First-principles data

When Ag<sub>2</sub>AuSn (Cmcm, No. 63) is calculated with r²SCAN+SOC (remark: doubtful: it includes the strain energy of another functional's geometry), the alloy formation enthalpy from the Cmcm parent compounds Au<sub>3</sub>Sn and Ag<sub>3</sub>Sn is -17.23 meV per atom.
When AgAu<sub>2</sub>Sn (Cmc2<sub>1</sub>, No. 36) is calculated with r²SCAN (remark: doubtful: the cell and its end members may not have kept one structure), the alloy formation enthalpy from the Cmcm parent compounds Au<sub>3</sub>Sn and Ag<sub>3</sub>Sn is -12.38 meV per atom.